DFT results

LDA predicts that the (0001) facet of hexagonal Pd3In (P63/mmc) (15.9 Å thick film) (remark: doubtful) has a vacuum work function of 5.14 eV.
r2SCAN+SOC gives the (110) facet of tetragonal ordered Ba0.8Sr0.2Zn (P4/mmm) (11.2 Å thick film) a vacuum work function of 2.54 eV.
PBEsol gives the (001) facet of tetragonal TaNb2O6 (P42/mnm) (8.7 Å thick film) a vacuum work function of 3.35 eV.
BEEF-vdW gives the (110) facet of orthorhombic SrPtO3 (Cmcm) (6.1 Å thick film) a vacuum work function of 4.49 eV.
r2SCAN gives the (101) facet of tetragonal CuInSn (P42/mmc) (7.3 Å thick film) a vacuum work function of 4.23 eV.
r2SCAN+SOC gives the (010) facet of orthorhombic ordered W0.5Mo0.5 (Amm2) (6.7 Å thick film) a vacuum work function of 4.81 eV.
HISS+SOC predicts that the (10-11) facet of rhombohedral tungsten diboride (WB2) (R-3m) (12.3 Å thick film) has a vacuum work function of 4.66 eV.
rVV10 gives a sheet of PoSbBr (P3m1) (3 layers) (remark: doubtful) a vacuum work function of 6.57 eV.
HSE06 gives the (100) facet of tetragonal ordered ZrIn0.5Al0.5 (I-4m2) (4.1 Å thick film) a vacuum work function of 3.72 eV.
HSE06 gives a (0001)-oriented slab of Ni2Sn3 (approx. thickness 11 Å, Au instead of the outermost Ni) a vacuum work function of 4.21 eV.
PBEsol predicts that the (10-10) facet of hexagonal Y3Au2Ag3 (P-62m) (19.1 Å thick film) has a vacuum work function of 3.49 eV.
r2SCAN predicts that the (001) facet of cubic Mn4GeS8 (F-43m) (13.9 Å thick film) has a vacuum work function of 5.16 eV.
r2SCAN+SOC gives the (100) facet of tetragonal MgLaIrGe2 (I-4m2) (8.3 Å thick film) a vacuum work function of 3.35 eV.
HSE06 gives a (001) film of YZn3 (about 10 Å thick, with Li for the outermost Zn) a vacuum work function of 2.57 eV.
HSE06 predicts that a (010)-oriented slab of Sc2ZrNiAu2Al3 (~12 Å thick ({10-10} of the parent hexagonal lattice), outermost Au replaced by Hg) has a vacuum work function of 3.78 eV.
HSE06 gives a (100)-oriented slab of CaPd2Sn (approximately 8 Å thick, indexed in the unit cell of the ordered structure) a vacuum work function of 3.41 eV.
r2SCAN gives the (010) facet of monoclinic AuTe2Cl (Cm) (4.0 Å thick film) (remark: doubtful) a vacuum work function of 5.66 eV.
PBEsol predicts that the (100) facet of tetragonal Mg4RhCu (I422) (12.6 Å thick film) has a vacuum work function of 3.48 eV.
LDA predicts that a (0001)-oriented slab of Y4Ru2Ag (ca. 8 Å thick, in the ordered crystal's own setting, outermost Y sites occupied by La) has a vacuum work function of 2.46 eV.
HSE12 predicts that the (100) facet of tetragonal TaCo4Al3 (I4/mmm) (8.2 Å thick film) (remark: doubtful) has a vacuum work function of 4.50 eV.
LDA predicts that the (110) facet of cubic Ti2FeIr (Fm-3m) (6.4 Å thick film) has a vacuum work function of 4.29 eV.
r2SCAN+rVV10 predicts that the (110) facet of tetragonal La4AgAl (P4/mmm) (10.9 Å thick film) has a vacuum work function of 3.18 eV.
r2SCAN gives a (100)-oriented slab of WMoCr (ca. 9 Å thick, in the ordered crystal's own setting, outermost Cr sites occupied by Mn) (remark: doubtful) a vacuum work function of 3.95 eV.
PBEsol predicts that the (110) facet of orthorhombic Y3Cu2 (Cmmm) (4.2 Å thick film) has a vacuum work function of 3.10 eV.